Simulation summary

| Compound | Case | Method | Remark | Shift of the vacuum level by the adsorbate (relative to the adsorbate-free surface) [eV] |
|---|---|---|---|---|
| hydroxylated monoclinic ZrO$_2$(-111) surface (4.5 bridging OH/nm²) | intact adsorbed XeF2, at a coverage of 0.75/nm² | r2SCAN on r2SCAN+rVV10 geometries | at best metastable, as a reacted form is lower | -0.14 |
| adsorbate-free In$_2$O$_3$(111) in the bixbyite structure | intact adsorbed acetylacetone (enol), at a coverage of 0.56/nm² | r2SCAN on r2SCAN+rVV10 geometries | at best metastable, as a reacted form is lower | -0.20 |
| hydroxylated α-Al2O3(0001), with 5.1 terminal OH and 5.1 bridging OH per nm² | reacted HCl (split into Cl (with no bond to the surface) and H (on O)), coverage 0.73 per nm² | r2SCAN on r2SCAN+rVV10 geometries | other products may be lower | -0.36 |
| OH-terminated α-cristobalite SiO$_2$(101) bearing 4.9 single Si–OH groups per square nanometer | adsorbed product of the step O-SbCl2* + H2O → O-SbCl(OH)* + HCl (earlier: SbCl3 binds at O-H and loses Cl as HCl), at a coverage of 0.61/nm² | r2SCAN on r2SCAN+rVV10 geometries | the product may have lower forms | -0.11 |
| (2×1)-reconstructed Ge(100) surface with one Ge–OH and one Ge–H per dimer, all Ge–OH on the same side of the row | reacted hexafluoroacetylacetone (enol) (turned into C5H3F6O3 (with OH from the slab, on Ge)), at a coverage of 0.78/nm² | r2SCAN on r2SCAN+rVV10 geometries | other products may be lower | 0.55 |
| (100)-oriented Si$_{0.5}$Ge$_{0.5}$ with a bare surface (tilted dimers, p(2×2) superstructure) | intact adsorbed TaCl5, at a coverage of 0.82/nm² | r2SCAN on r2SCAN+rVV10 geometries | one random arrangement of the alloy; partly dissociated, with a bond stretched by over 18% | 0.07 |
| AlN(0001), with OH on three in four of the top Al atoms and H2O on the rest | intact adsorbed H2O, coverage 1.00 per nm² | r2SCAN on r2SCAN+rVV10 geometries | the slab has an unscreened polarization field; the surface is metastable, as it has a lower form | 0.17 |
| hydroxylated anatase TiO$_2$(001) at a terminal OH coverage of 4.7 nm⁻² | reacted 1,3-dimethylimidazol-2-ylidene (turned into C5H9N2 (with H from the slab, with no bond to the surface)), at a coverage of 0.78/nm² | r2SCAN on r2SCAN+rVV10 geometries | the real surface's full reconstruction is left out; other products may be lower | -1.57 |
| hydroxylated monoclinic HfO2(-111), with 2.3 terminal OH, 2.3 bridging OH and 2.3 H2O per nm² | adsorbed product of the step O-H* + Ta(NMe2)5 → O-Ta(NMe2)4* + HNMe2, coverage 0.76 per nm² | r2SCAN on r2SCAN+rVV10 geometries | the product may have lower forms | -0.45 |
| (0001) surface of β-Si$_3$N$_4$ with 6.0 F/nm² and 6.0 NH/nm² | intact adsorbed AlMe2Cl, at a coverage of 0.67/nm² | r2SCAN on r2SCAN+rVV10 geometries | - | 0.29 |
| (0001)-oriented wurtzite-phase ZnO, surface-hydroxylated to 5.6 bridging OH groups/nm² | reacted Si2Cl6 (split into Cl5Si2 (on O) and Cl (on Zn)), at a coverage of 0.92/nm² | r2SCAN on r2SCAN+rVV10 geometries | the slab has an unscreened polarization field; other products may be lower | 1.65 |
| clean GaN(10-10) | intact adsorbed N2O, at a coverage of 1.01/nm² | r2SCAN on r2SCAN+rVV10 geometries | - | 0.88 |